Calculated properties

- Li8Nb2O9 [#2], fluorine incorporated on the oxygen sublattice, Wyckoff 2i, x = 0.02, y = 0.36, z = 0.86, growth conditions giving the defect its lowest formation energy: r2SCAN with HSE06 band edges (remark: further charges may be stable) formation energy in the +1 charge state with the Fermi level at the valence band maximum -3.19 eV, formation energy in the 0 charge state with the Fermi level at the valence band maximum 0.77 eV